According to transition-state theory on rev-vdW-DF2//r²SCAN+rVV10, the reaction O-[C5H13O2Si]* + MoCl5 → O-MoCl4* + [C5H13O2Si]Cl at a full inhibitor layer of trimethoxy(propyl)silane (bound by Si(nPr)(OMe)3 + H* → SiC5H13O2* + CH4O; 2.8 per nm²), less one molecule per cell, on amorphous SiO2 surface bearing 4.1 OH groups per nm² (1.45 nm² supercell, gas pressure 10 Pa) (remark: not checked against measurements; one patch of a glass that a learned potential made; the slab has a lower form; with estimated vibrations) has a lg(r_net / s⁻¹) per site, competing pathways excluded, T = 250 °C of -14.7, a lg(r_net / s⁻¹) per site, competing pathways excluded, T = 400 °C of -11.6 and a lg(r_net / s⁻¹) per site, competing pathways excluded, T = 550 °C of -9.7.

According to r2SCAN meta-GGA, lithium niobate [R3c, No. 161] (LiNbO3-type crystal, [0001] compressive loading, cell otherwise free to relax) has a relative volume change at 0.8% compressive strain of -0.4 %, a relative volume change at 2% compressive strain of -0.9 %, a relative volume change at 4% compressive strain of -1.9 %, a relative volume change at 6% compressive strain of -2.9 %, a relative volume change at 8% compressive strain of -3.8 % and a relative volume change at 10% compressive strain of -4.6 %.

According to RPBE//rev-vdW-DF2, *Al(N(CH3)2)2(Me-amd) → *Al(N(CH3)2)2 + *Me-amd over RhAl(110) (Al/Rh-terminated) (Me-amd: N,N'-dimethylacetamidinate) (remark: the barrier may be far too high, as the path may not begin at the reactant's lowest pose) has an activation barrier relative to the adsorbed reactant of 0.47 eV and a transition-state level on the energy profile, with the gas-phase reactant as zero of 0.33 eV.

At the ωB97M-V//ωB97X-D3(BJ) level, gaseous AsI3 (name: arsenic triiodide) shows an IE_v of 9.08 eV.